Within r²SCAN, Ba₂LaCu₅S₆ (space group C2/m) is found to have a bulk modulus B_0 of 57 GPa.
CuAuTeSe₃ (space group P2₁/m) was studied in r²SCAN, where its bulk modulus B_0 equals 35 GPa.